Computed values

trigonal GaAlIn4Sb6 (P3m1, trigonal), -2.4% biaxial strain in the (0001) plane | PBE (remark: doubtful) | strain energy: 11.16 meV per atom
SiO2 (C2), +2.4% shear strain between [100] and [010] | non-SCC DFTB (tight binding) | strain energy: 0.199 meV per atom | shear stress σs: 0.210 GPa
cubic VS2 (Pa-3, cubic), +1% biaxial strain in the (001) plane | CHGNet 0.3.0 (machine-learned potential) | strain energy: 2.394 meV per atom | mean in-plane stress (negative in compression): 1.951 GPa
KCdSb (P4/nmm), -0.75% uniaxial strain along [110] | PBEsol | strain energy: 0.194 meV per atom | uniaxial stress σ (positive in tension): -0.271 GPa
rhombohedral Al4InP3As2 (R3m, rhombohedral), +1.6% biaxial strain in the (0001) plane | PET-OMat-S (machine-learned potential) | strain energy: 5.598 meV per atom | mean in-plane stress (negative in compression): 2.387 GPa
orthorhombic Al8Cu3Ir (C222, orthorhombic), +1% biaxial strain in the (001) plane | MACE-MPA-0 (machine-learned potential) | strain energy: 1.897 meV per atom | mean in-plane stress (negative in compression): 1.960 GPa
tetragonal NbTiPb2O6 (P4/mmm, tetragonal), -1.5% uniaxial strain along [110] | PW91 (remark: doubtful) | strain energy: 1.506 meV per atom
Hg2SSe (P-4m2), +0.5% biaxial strain in the (001) plane | r2SCAN (remark: doubtful: it includes the strain energy of another functional's geometry) | strain energy: 0.786 meV per atom
monoclinic Cd2Mg2SeTe3 (Cm, monoclinic), +0.8% uniaxial strain along [001] | PBEsol | strain energy: 0.196 meV per atom | uniaxial stress σ (positive in tension): 0.287 GPa
trigonal Fe3LaBa2O9 (P-3m1, trigonal), +1% uniaxial strain along [11-20] | PET-OMat-S (machine-learned potential) | strain energy: 0.828 meV per atom | uniaxial stress σ (positive in tension): 2.058 GPa
ZrMoN2 (P-3m1), +3% biaxial strain in the (11-20) plane | SevenNet-l3i5 (machine-learned potential) | strain energy: 25.64 meV per atom | mean in-plane stress (negative in compression): 12.57 GPa
rutile TiO2 (P42/mnm), +1.2% biaxial strain in the (100) plane | PET-OMAD-S (machine-learned potential) | strain energy: 2.698 meV per atom | mean in-plane stress (negative in compression): 3.744 GPa
orthorhombic ordered W0.25Mo0.75N (Imm2, orthorhombic), -3.6% uniaxial strain along [001] | LDA (remark: doubtful) | strain energy: 24.27 meV per atom
rhombohedral ZnHgSSe (R3m, rhombohedral), +1% biaxial strain in the (0001) plane | CHGNet 0.3.0 (machine-learned potential) | strain energy: 0.676 meV per atom | mean in-plane stress (negative in compression): 0.362 GPa
monoclinic Ge4SSe2Te (Pm, monoclinic), -0.75% uniaxial strain along [100] | r²SCAN+rVV10 | strain energy: 0.107 meV per atom | uniaxial stress σ (positive in tension): -0.150 GPa
ScInO3 (P63/mmc), +1.5% biaxial strain in the (10-10) plane | PBEsol | strain energy: 3.557 meV per atom | mean in-plane stress (negative in compression): 3.154 GPa
trigonal Li2F (P-3m1, trigonal), +1.6% uniaxial strain along [11-20], other dimensions held | PBE | strain energy: 0.704 meV per atom | uniaxial stress σ (positive in tension): 1.105 GPa
Sn7Ge3Si2 (P3m1), -2.4% uniaxial strain along [1-100] | GFN1-xTB (tight binding) | strain energy: 2.706 meV per atom | uniaxial stress σ (positive in tension): -1.236 GPa
Mg6N2PSb (P4/mmm), -2.4% uniaxial strain along [110] | SevenNet-0 (machine-learned potential) | strain energy: 2.688 meV per atom | uniaxial stress σ (positive in tension): -2.318 GPa
trigonal ordered Sn0.5Si0.125Ge0.375 (P3m1, trigonal), -1.5% biaxial strain in the (0001) plane | PBE | strain energy: 4.692 meV per atom | mean in-plane stress (negative in compression): -1.708 GPa
zinc-blende GaAs, +1% biaxial strain in the (110) plane | PBEsol | strain energy: 1.934 meV per atom | mean in-plane stress (negative in compression): 1.476 GPa
Pb2Bi2Se5 (P-3m1), +2% biaxial strain in the (0001) plane | rev-vdW-DF2 | strain energy: 4.946 meV per atom | mean in-plane stress (negative in compression): 1.442 GPa
InGa2AlSb4 (Pmm2), -1.5% uniaxial strain along [100], other dimensions held | PBEsol | strain energy: 1.965 meV per atom | uniaxial stress σ (positive in tension): -1.419 GPa
La2GeBr2, 2D slab, +2.4% biaxial strain in its plane | TPSS | strain energy: 3.477 meV per atom | mean in-plane 2D stress (positive = tensile): 1.673 N/m
rhombohedral Al2Sc2YN5 (R3m, rhombohedral), +0.75% biaxial strain in the (10-10) plane | PBE | strain energy: 1.501 meV per atom | mean in-plane stress (negative in compression): 3.034 GPa
monoclinic Ni4WTi (C2/m, monoclinic), +2% biaxial strain in the (010) plane, other dimensions held | MACE-MPA-0 (machine-learned potential) | strain energy: 12.79 meV per atom | mean in-plane stress (negative in compression): 7.941 GPa
trigonal Cd6S2Se3Te (P31m, trigonal), +1.2% uniaxial strain along [0001] | MACE-MPA-0 (machine-learned potential) | strain energy: 0.752 meV per atom | uniaxial stress σ (positive in tension): 0.681 GPa
tetragonal AlFe2Mn (I4/mmm, tetragonal), +2% biaxial strain in the (100) plane, other dimensions held | PET-OMat-S (machine-learned potential) | strain energy: 12.21 meV per atom | mean in-plane stress (negative in compression): 7.459 GPa
Cu3NbSe2S2 (Cmm2), +0.5% biaxial strain in the (001) plane | MACE-MPA-0 (machine-learned potential) | strain energy: 0.312 meV per atom | mean in-plane stress (negative in compression): 0.442 GPa
Pb3HfNb2O9 (Cmmm), +3% uniaxial strain along [010], other dimensions held | SevenNet-0 (machine-learned potential) | strain energy: 8.574 meV per atom | uniaxial stress σ (positive in tension): 6.232 GPa
Ni2PCl (P-4m2), -0.8% biaxial strain in the (110) plane | PET-OMat-S (machine-learned potential) | strain energy: 0.712 meV per atom | mean in-plane stress (negative in compression): -0.897 GPa
beta-AlGaO3, +2.4% biaxial strain in the (010) plane, other dimensions held | PET-MAD-S 1.6 (machine-learned potential) | strain energy: 16.25 meV per atom | mean in-plane stress (negative in compression): 10.48 GPa